Calculated properties

Within PET-OMAD-S (machine-learned potential), zirconium disulphide [P2$_{1}$/m, No. 11] is found to have a Voigt–Reuss–Hill shear modulus of 40.32 GPa, a Young's modulus (Voigt–Reuss–Hill average) of 103.2 GPa, a Poisson's ratio (Voigt–Reuss–Hill average) of 0.280, an aggregate compressional wave velocity V$_{P}$ of 5.477 km/s, a transverse elastic wave velocity in the polycrystal of 3.025 km/s and a θ$_{D}$^el of 372.8 K.
Cd$_{2}$O$_{6}$PY [R-3, No. 148] was studied in SevenNet-0 (machine-learned potential), where its Voigt–Reuss–Hill shear modulus equals 69.41 GPa, its Young's modulus (Voigt–Reuss–Hill average) equals 182.3 GPa, its Poisson's ratio (Voigt–Reuss–Hill average) equals 0.313, its aggregate compressional wave velocity V$_{P}$ equals 6.350 km/s, its transverse elastic wave velocity in the polycrystal equals 3.312 km/s and its θ$_{D}$^el equals 487.9 K.